Simulation summary

When Cu2HfGa (space group Fm-3m) is calculated with DFT-r2SCAN, the B_0 is 149 GPa.

When PbPdYb₂ (space group #225) is calculated with DFT-PBE, the E_form is -0.55 eV per atom.

When Fe₂CaS₄ (space group #15) is calculated with DFT-r2SCAN, the site magnetic moment (max.) is 3.31 μB, the magnetic polarization J is 0.00 T and the lowest energy among non-FM spin configurations, referenced to FM is -481.2 meV per magnetic atom.

When C₅H₇S₂Cl (space group #11) is calculated with r2SCAN+D4, the static dielectric constant ε_0 is 6.2.

We ran DFT-r2SCAN on Be₂NiMn (space group #216) and found that its magnetization M is 0.77 μB per atom.

We ran HSEsol on RbTaTe3 (space group P63/mmc) and found that its cell volume per atom is 35.2 Å³/atom.

We ran r2SCAN+rVV10 on KGeCl3 (space group P212121) and found that its calculated energy gap is 3.58 eV.

When NbFeMn₂O₆ (space group #146) is calculated with r2SCAN+U, the ρ_calc is 5.22 g/cm3.

When BaSO4 (space group F-43m) is calculated with DFT-HSE06, the calculated smallest direct gap is 6.15 eV.

When Na₂Ba₂B₁₀O₁₉H₂ (space group #5) is calculated with an optimally tuned hybrid (PBE-based), the tuned short-range Fock exchange fraction α is 33.8 % and the spread Ω of the Wannier function used in the optimal tuning is 0.85 Å².

When L21 SnPd₂Gd (compare: structure) is calculated with PBEsol against the same structure, the E − E_ref (PBEsol, ref: lower-energy structure in the trial report) is 29 meV per atom.

We ran DFT-r2SCAN on Bi₄NiLa₃Te₂ (space group #129) and found that its E_form is -1.10 eV per atom.

When CoSb2O6 (space group P42/mnm) is calculated with DFT-r2SCAN, the spin polarisation of the current along its most favourable direction is 0.0 %, the maximal altermagnetic spin-splitting energy is 0.00 eV, the average altermagnetic spin splitting is 0.000 eV and the stabilization energy of the best altermagnetic state over the best non-altermagnetic state is -9.6 meV per magnetic atom.

When MoCr₂LiO₆ (space group #1) is calculated with DFT-PBE, the ρ_calc is 5.04 g/cm3, the formation energy ΔE_cp relative to the most competing phases is 118 meV per atom and the E_coh is 5.42 eV per atom.

When Zn₂Y (space group #74) is calculated with DFT-r2SCAN, the magnetization M is 0.00 μB per atom.

We ran DFT-r2SCAN on Co₂NaS₂ (space group #139) and found that its ρ_calc is 4.04 g/cm3, its formation energy ΔE_cp relative to the most competing phases is 60 meV per atom, its E_coh is 3.93 eV per atom and its N(E_F) is 0.34 per eV per atom.

When Au₃KS₂ (space group #164) is calculated with HSEsol, the calculated smallest direct gap is 2.70 eV and the ρ_calc is 7.15 g/cm3.

When Be₃Ni₂B₂ (space group #15) is calculated with DFT-PBE, the cell volume per atom is 7.8 Å³/atom.

We ran DFT-r2SCAN on Th2OsSi3 (space group Imm2) and found that its magnetization M is 0.00 μB per atom.

When AuLiSe (space group #70) is calculated with r2SCAN+rVV10, the modulus of elasticity in shear is 8 GPa and the Young's modulus is 22 GPa.

We ran PBEsol+DMFT at 600 K with a fixed double counting, paramagnetic on TiFeAs (space group P-62m) (double counting: fixed, kelvin: 600) and found that its PM-state E_gap (DMFT) is 0.0 eV, its ratio of the DMFT effective mass to the band mass is 2.9, its DMFT Sommerfeld coefficient C_el/T per formula unit is 46.0 mJ/(mol K²), its largest long-lived local moment along one axis in paramagnetic DMFT is 1.2 μB and its maximum root-mean-square z component of the instantaneous local moment in DMFT is 1.99 μB.

We ran an optimally tuned hybrid (PBE-based, with a spin-orbit correction) on ZnSr₂O₂Cl₂ (space group #139) and found that its calculated difference between the minimum direct gap and the fundamental gap with the optimally tuned hybrid functional is 1.74 eV.

We ran r2SCAN+U on Mo₁₁K₅O₃₁ (space group #1) and found that its E_form is -2.01 eV per atom.

We ran DFT (LDA) on BeB₂C₂ (space group #59) (compare: elements) and found that its LDA equilibrium volume is 7.51 Å³/atom and its E_f (LDA) is -0.111 eV per atom.